DFT results

| Compound | Space group | System | Theory | DOS within ~0.2 eV of E_F [states/eV per atom] |
|---|---|---|---|---|
| ordered W0.5Mo0.5Si2(100) slab | No. 12 | 3.9 Å thick film | DFT (PBEsol) | 1.166 |
| Ni3CoSi4 | - | (100) slab, approximately 8 Å thick, indexed in the ordered unit cell, with Al on the outermost Si sites | RPBE | 0.681 |
| Cu(110) slab | - | 6.3 Å thick film | DFT (PBE) | 0.285 |
| NiTiSi2 | - | (100) slab, approximately 8 Å thick, indexed in the ordered unit cell, with Nb on the outermost Ti sites | DFT (PBEsol) | 0.524 |